Simulation summary

At the r2SCAN+rVV10 level, P63/mmc Pm(0001) on R-3m Sr3V2O8(0001) shows a shortest distance across the interface of 2.36 Å and an interfacial dipole of 2.68 eV.
At the r2SCAN+rVV10 level, R-3m PdCoO2(0001) on Cmce FeSi2(201) shows a shortest distance across the interface of 2.24 Å and an interfacial dipole of -0.30 eV.
According to r2SCAN+rVV10, Pm-3m NbRh3(100) on F-43m CdS(100) has a shortest distance across the interface of 2.44 Å and an interfacial dipole of -0.70 eV.
According to r2SCAN+rVV10, body-centered cubic Ta(111) on trigonal CaMg2N2(0001) has a shortest distance across the interface of 1.99 Å and an interfacial dipole of 2.44 eV.
According to r2SCAN+rVV10, cubic RuAl(110) on monoclinic Te2O5(001) has a shortest distance across the interface of 1.82 Å and an interfacial dipole of -0.74 eV.
According to r2SCAN+rVV10, Pnma Ru4Si3(001) on R-3m NaHoS2(10-14) has a shortest distance across the interface of 2.23 Å and an interfacial dipole of 1.00 eV.
According to r2SCAN+rVV10, Pm-3m ZrRu(110) on R-3m LaCuO2(01-12) has a shortest distance across the interface of 2.04 Å and an interfacial dipole of 1.72 eV.
According to r2SCAN+rVV10, CsCl-type HoRh(110) on cubic AlP(110) has a shortest distance across the interface of 2.40 Å and an interfacial dipole of -0.69 eV.
At the r2SCAN+rVV10 level, cubic Ca(111) on bixbyite Lu2O3(110) shows a shortest distance across the interface of 2.19 Å and an interfacial dipole of 1.82 eV.
According to r2SCAN+rVV10, D03-ordered Fe3Al(100) on antiferroelectric PbZrO3(001) has a shortest distance across the interface of 1.91 Å and an interfacial dipole of 0.88 eV.
According to r2SCAN+rVV10, Pm-3m PrMg(110) on Fm-3m Mg2Ge(111) has a shortest distance across the interface of 2.90 Å and an interfacial dipole of 0.55 eV.
According to r2SCAN+rVV10, cubic Fe(100) on half-Heusler YNiSb(100) has a shortest distance across the interface of 2.36 Å and an interfacial dipole of 0.26 eV.
According to r2SCAN+rVV10, F-43m ZnSe(110) on R3c BiFeO3(11-20) has a shortest distance across the interface of 1.96 Å.
At the r2SCAN+rVV10 level, Pbcn V2C(010) on F-43m BP(110) shows a shortest distance across the interface of 1.63 Å and an interfacial dipole of -1.88 eV.
At the r2SCAN+rVV10 level, Fd-3m TiW(100) [bcc (100)] on Pnna GeAsSe(001) shows a shortest distance across the interface of 2.47 Å and an interfacial dipole of -1.33 eV.
According to r2SCAN+rVV10, monoclinic Pd7Se2(10-1) on cubic CsPbF3(100) has a shortest distance across the interface of 2.17 Å and an interfacial dipole of 0.96 eV.